Computed values

WRu3 [Pm-3m], (111) surface, ending in WRu3 over WRu3
functional: r2SCAN meta-GGA
E_vac − EF: 4.82 eV